DFT results

compound; system; method; remark; result
gaseous PCl2(NEtMe)⁻; doublet, anion of: dichloro(ethylmethylamino)phosphine; ωB97X-D3(BJ); -; ZPVE 3.086 eV
gaseous SiBr(OMe); name: bromo(methoxo)silicon; ωB97X-D3(BJ); -; "ZPVE 1.198 eV; minimum harmonic frequency ω_min 40 cm⁻¹; highest harmonic frequency 3161 cm⁻¹"
gaseous Mo(CO)5(CNMe)⁺; doublet, cation of: pentacarbonyl(methyl isocyanide)molybdenum; ωB97X-D3(BJ); -; ZPVE 2.414 eV
gaseous SnH2(PMe3)⁻; doublet, in loosely held pieces, anion of: dihydrido(trimethylphosphine)tin; ωB97X-D3(BJ); -; ZPVE 3.370 eV
gaseous GaMe(OMe); name: methoxo(methyl)gallium; ωB97X-D3(BJ); -; ZPVE 2.094 eV
gaseous Mo(NtBu)2F2⁺; doublet, cation of: bis(tert-butylimido)difluoromolybdenum; ωB97X-D3(BJ); -; ZPVE 7.022 eV
gaseous Mg(vinyl)Cl; name: chloro(vinyl)magnesium; ωB97X-D3(BJ); -; "ZPVE 1.159 eV; minimum harmonic frequency ω_min 69 cm⁻¹; highest harmonic frequency 3170 cm⁻¹"
gaseous RuOBr3⁺; triplet, cation of: tribromooxoruthenium; ωB97X-D3(BJ); -; "ZPVE 0.174 eV; minimum harmonic frequency ω_min 80 cm⁻¹; highest harmonic frequency 1064 cm⁻¹"
gaseous SiH3(NCO)⁺; doublet, cation of: (isocyanato)silane; ωB97X-D3(BJ); -; "ZPVE 0.979 eV; highest harmonic frequency 2344 cm⁻¹"
gaseous GeF2Br2⁻; doublet, anion of: dibromodifluorogermane; ωB97X-D3(BJ); -; "ZPVE 0.149 eV; minimum harmonic frequency ω_min 62 cm⁻¹; highest harmonic frequency 641 cm⁻¹"
gaseous MnF3⁺; quartet, cation of: manganese trifluoride; ωB97X-D3(BJ); -; ZPVE 0.193 eV
gaseous AlH2(nBu)⁺; doublet, cation of: butyldihydridoaluminium; ωB97X-D3(BJ); -; ZPVE 3.654 eV
gaseous Al(vinyl)⁺; doublet, cation of: vinylaluminium; ωB97X-D3(BJ); -; "ZPVE 1.115 eV; minimum harmonic frequency ω_min 206 cm⁻¹; highest harmonic frequency 3226 cm⁻¹"
gaseous Ru(CO)(NH3)⁺; quartet, cation of: ammine(carbonyl)ruthenium; ωB97X-D3(BJ); a ground state's spin is unsure; "ZPVE 1.284 eV; minimum harmonic frequency ω_min 106 cm⁻¹; highest harmonic frequency 3564 cm⁻¹"
gaseous Ti(NH2)2(NMe2)2; name: diamidobis(dimethylamido)titanium; ωB97X-D3(BJ); -; ZPVE 5.829 eV
gaseous WSF⁻; triplet, anion of: fluorosulfidotungsten; ωB97X-D3(BJ); a ground state's spin is unsure; ZPVE 0.072 eV